First-principles data

[r2SCAN] YAlGa2N4 in I-4, under uniaxial strain of +1.6% in the [001] direction: m_e* = 0.27 m_0
[PBEsol] cubic SrF2 in Fm-3m, +2% biaxial strain in the (110) plane, other dimensions held: E(ε) − E(0) = 5.206 meV atom⁻¹, average of the two in-plane principal stresses (tension taken as positive) = 3.058 GPa